Computed values

bare TiN(100) surface, reaction Ru(tmm)(CO)3 → Ru(tmm)(CO)2* + CO* (Ru(tmm)(CO)3 = tricarbonyl(trimethylenemethane)ruthenium) at a full inhibitor layer of hexafluoroacetylacetone (enol) (bound by Hhfac → C5HO2F6* + ½ H2; 2.8 per nm²), in-plane cell area 1.78 nm², pressure of the gas 10 Pa by transition-state theory on r2SCAN+rVV10 (remark: not checked against measurements; from a constrained structure, not a true saddle; its electronic state is in doubt; the final products' energy is unknown; with estimated vibrations) => lg(r_net / s⁻¹) per site, competing pathways excluded, T = 150 °C -40.8, lg(r_net / s⁻¹) per site, competing pathways excluded, T = 250 °C -33.4, lg(r_net / s⁻¹) per site, competing pathways excluded, T = 350 °C -28.4
bare Mo(110) surface, reaction Mo(PhEt)2 → Mo(PhEt)* + PhEt* (Mo(PhEt)2 = bis(ethylbenzene)molybdenum) at a full inhibitor layer of butylphosphonic acid (bound by BuPO3H2 → PC4H10O3* + ½ H2; 5.9 per nm²), in-plane cell area 1.54 nm², pressure of the gas 10 Pa by transition-state theory on rev-vdW-DF2//r2SCAN+rVV10 (remark: not checked against measurements; a structure isn't fully relaxed; a surface atom is drawn up, over an unknown barrier; from a constrained structure, not a true saddle; its electronic state is in doubt; the final products' energy is unknown; with estimated vibrations) => lg(r_net / s⁻¹) per site, competing pathways excluded, T = 150 °C -102.9, lg(r_net / s⁻¹) per site, competing pathways excluded, T = 250 °C -83.4, lg(r_net / s⁻¹) per site, competing pathways excluded, T = 350 °C -70.2